Calculations on substitutional La on the Sb site in orthorhombic Sb2S3 (4c Wyckoff site, 6 S neighbors, mean distance 2.84 Å) with hybrid DFT (HSE06) (remark: this charge state isn't settled) yield a d_min(La–S), q = +2 of 2.85 Å, a magnitude of the La displacement from its lattice site for defect charge +2 of 0.75 Å, a d_min(La–S), q = 0 of 2.88 Å, a magnitude of the La displacement from its lattice site for defect charge 0 of 0.53 Å, a d_min(La–S), q = -2 of 2.87 Å and a magnitude of the La displacement from its lattice site for defect charge -2 of 0.58 Å.
With DFT (r2SCAN), we obtain for La on Zn's site in zinc-blende ZnS (F-43m) (remark: this charge state isn't settled) a d_min(La–S), q = 0 of 2.72 Å and a magnitude of the La displacement from its lattice site for defect charge 0 of 0.14 Å.